Q: What does PBEsol give for SiO2 (C2)?
A: The unit-cell parameter a is 7.631 Å, the b is 12.01 Å and the unit-cell parameter c is 4.938 Å.